DFT results

Rh(Me-amd)(CO)2 adsorbed on Al/Rh-terminated RhAl(110), Me-amd: N,N'-dimethylacetamidinate | rev-vdW-DF2 | minimum adsorbate–surface Rh–Al distance: 2.39 Å | shortest Rh(adsorbate)–Rh(surface) bond length: 2.80 Å | minimum adsorbate–surface N–Al distance: 2.02 Å | minimum adsorbate–surface N–Rh distance: 2.17 Å | minimum adsorbate–surface C–Rh distance: 1.98 Å | longest intra-adsorbate C-N bond length: 1.49 Å